AlSb (F-43m), -1.6% uniaxial strain along [110]; PET-MAD-S 1.6 (machine-learned potential); energy relative to the unstrained structure 1.674 meV/atom; σ (uniaxial, tension positive) -1.145 GPa
Ge3Si (P-4m2), -1.5% uniaxial strain along [100]; PET-OMat-S (machine-learned potential); energy relative to the unstrained structure 2.030 meV/atom; σ (uniaxial, tension positive) -1.899 GPa
TaNbP₂ (Imm2, no. 44), +1% biaxial strain in the (010) plane; DFT-r2SCAN; energy relative to the unstrained structure 2.945 meV/atom; average in-plane normal stress (+ tensile, − compressive) 3.243 GPa
cuprite cuprous oxide, +2.4% biaxial strain in the (001) plane; AM05; energy relative to the unstrained structure 1.893 meV/atom; average in-plane normal stress (+ tensile, − compressive) 1.089 GPa
SnGeO₄ (Cmmm, no. 65), -1% biaxial strain in the (001) plane; rigid-ion Morse (force field); energy relative to the unstrained structure 3.249 meV/atom; average in-plane normal stress (+ tensile, − compressive) -4.952 GPa
Si2CN4 (Aea2), +1.2% biaxial strain in the (001) plane; DFT-PBEsol; energy relative to the unstrained structure 4.838 meV/atom; average in-plane normal stress (+ tensile, − compressive) 4.923 GPa
Ti₄TaW₃C₄ (Cm, no. 8), +2% biaxial strain in the (001) plane; PET-MAD-S 1.6 (machine-learned potential); energy relative to the unstrained structure 12.33 meV/atom; average in-plane normal stress (+ tensile, − compressive) 7.590 GPa
Zr2HfTaGe4 (Pmmm), -0.5% biaxial strain in the (010) plane; PET-OMAD-S (machine-learned potential); energy relative to the unstrained structure 0.961 meV/atom; average in-plane normal stress (+ tensile, − compressive) -1.730 GPa